First-principles data

* Ca2Pb3Bi3 (Pmmm): Meep, on r2SCAN wire-grid PER at 365 nm 21.9 dB, pass-axis transmittance of the wire grid at 365 nm 68 %
* Mg7Ga (P-6m2): Meep, on r2SCAN wire-grid PER at 365 nm 22.8 dB, pass-axis transmittance of the wire grid at 365 nm 85 %
* tetragonal InNi2Ti3 (P4/mmm, no. 123): Meep, on r2SCAN wire-grid PER at 365 nm 35.4 dB, pass-axis transmittance of the wire grid at 365 nm 65 %
* Sc4SiTe3 (P2/c), gap: HSE06, wavelength: 365, period: 40, width: 12, height: 150: Meep, on r2SCAN wire-grid PER at 365 nm 18.3 dB, pass-axis transmittance of the wire grid at 365 nm 83 %
* Y2AsS (R-3m): Meep, on r2SCAN wire-grid PER at 365 nm 16.5 dB, pass-axis transmittance of the wire grid at 365 nm 71 %
* orthorhombic Sc4BS3 (Cmmm, no. 65): Meep, on r2SCAN wire-grid PER at 365 nm 12.3 dB, pass-axis transmittance of the wire grid at 365 nm 71 %
* half-Heusler PdMgSb: Meep, on r2SCAN wire-grid PER at 365 nm 37.6 dB, pass-axis transmittance of the wire grid at 365 nm 62 %
* rhombohedral Ni3TeO6 (R3, no. 146): Meep, on r2SCAN with the gap of HSE06 wire-grid PER at 365 nm 0.2 dB, pass-axis transmittance of the wire grid at 365 nm 96 %
* wurtzite-stannite SnHgAg2Se4: Meep, on r2SCAN+rVV10 wire-grid PER at 365 nm 15.1 dB, pass-axis transmittance of the wire grid at 365 nm 72 %
* Sr3Ni4In4 (I-43m): Meep, on r2SCAN wire-grid PER at 365 nm 20.5 dB, pass-axis transmittance of the wire grid at 365 nm 64 %
* orthorhombic MnB4 (Pnnm, no. 58): Meep, on r2SCAN wire-grid PER at 365 nm 38.9 dB, pass-axis transmittance of the wire grid at 365 nm 62 %
* monoclinic Cu3AsSeS3 (Cm, no. 8): Meep, on r2SCAN wire-grid PER at 365 nm 20.8 dB, pass-axis transmittance of the wire grid at 365 nm 67 %
* monoclinic Ba3Ge2N2 (P2_1/m, no. 11): Meep, on r2SCAN+rVV10 wire-grid PER at 365 nm 17.4 dB, pass-axis transmittance of the wire grid at 365 nm 69 %
* antiperovskite InTi3N, gap: HSE06, wavelength: 365, period: 100, width: 30, height: 150: Meep, on PBEsol wire-grid PER at 365 nm 25.4 dB, pass-axis transmittance of the wire grid at 365 nm 65 %
* monoclinic Cr2YAsO8 (Cm, no. 8): Meep, on r2SCAN+U with the gap of HSE06 wire-grid PER at 365 nm 1.2 dB, pass-axis transmittance of the wire grid at 365 nm 93 %
* tetragonal Ti2Na2As2O (I4/mmm, no. 139): Meep, on r2SCAN with the gap of HSE06 wire-grid PER at 365 nm 29.9 dB, pass-axis transmittance of the wire grid at 365 nm 65 %
* cubic FeTiSb (F-43m, no. 216): Meep, on r2SCAN+rVV10 wire-grid PER at 365 nm 42.3 dB, pass-axis transmittance of the wire grid at 365 nm 62 %
* tetragonal In2TiMg (P4/mmm, no. 123), gap: HSE06, wavelength: 365, period: 100, width: 30, height: 150: an index that was given by hand (remark: with an index that was given by hand) wire-grid PER at 365 nm 28.5 dB, pass-axis transmittance of the wire grid at 365 nm 91 %, thin-film refractive index (n) at λ = 365 nm 0.29, film k at 365 nm 4.22
* trigonal AlGeO3 (P-31m, no. 162): Meep, on r2SCAN with the gap of HSE06 wire-grid PER at 365 nm 0.0 dB, pass-axis transmittance of the wire grid at 365 nm 96 %
* Mn(SeO3)2 (P21/c): Meep, on r2SCAN+U with the gap of HSE06 wire-grid PER at 365 nm 1.6 dB, pass-axis transmittance of the wire grid at 365 nm 93 %
* monoclinic V6O13 (C2/m, no. 12): Meep, on r2SCAN wire-grid PER at 365 nm 9.7 dB, pass-axis transmittance of the wire grid at 365 nm 80 %
* orthorhombic Fe4Sr4O11 (Cmmm, no. 65), gap: own, wavelength: 365, period: 100, width: 30, height: 150: Meep, on r2SCAN wire-grid PER at 365 nm 20.4 dB, pass-axis transmittance of the wire grid at 365 nm 65 %
* orthorhombic AlInO2 (Ima2, no. 46): Meep, on r2SCAN+rVV10 with the gap of HSE06 wire-grid PER at 365 nm 16.9 dB, pass-axis transmittance of the wire grid at 365 nm 69 %
* Ti2GaSi3 (Amm2): Meep, on r2SCAN wire-grid PER at 365 nm 41.8 dB, pass-axis transmittance of the wire grid at 365 nm 62 %